Q: What does MACE-MPA-0 (machine-learned potential) give for Tl2BaPtO4 (I-4m2)?
A: The lowest ω_opt(Γ) (< 0 if imaginary) is -92.58 cm^-1.

Q: What does hybrid DFT (HSE06) give for VNbN (P4/nmm, no. 129)?
A: The lowest ω_opt(Γ) (< 0 if imaginary) is 142.5 cm^-1.

Task: estimate the SevenNet-0 (machine-learned potential) result for Co2IrRu3Ti2 (Pmm2, no. 25) (remark: doubtful: it relaxed to a cell whose proportions differ from the given one's by over 8%).
Answer: lowest ω_opt(Γ) (< 0 if imaginary) 73.14 cm^-1

Q: What does DFT (PBEsol) give for MgAgZn2S4 (Ama2)?
A: The lowest ω_opt(Γ) (< 0 if imaginary) is 49.37 cm^-1.

Q: What does DFT (PBEsol) give for RhZnSi2 (P4/nmm, no. 129)?
A: The lowest ω_opt(Γ) (< 0 if imaginary) is 80.54 cm^-1.

Task: estimate the MACE-MPA-0 (machine-learned potential) result for VZrHf4N4 (Cm, no. 8).
Answer: lowest ω_opt(Γ) (< 0 if imaginary) 84.49 cm^-1

Q: What does r2SCAN+D3(BJ) give for CF4 (C2/c) (at 4 GPa)?
A: The lowest ω_opt(Γ) (< 0 if imaginary) is 73.85 cm^-1.

Task: estimate the PET-MAD-S 1.6+D3(BJ) (machine-learned potential) result for Sc2MgTe4 (R-3m, no. 166).
Answer: lowest ω_opt(Γ) (< 0 if imaginary) 36.91 cm^-1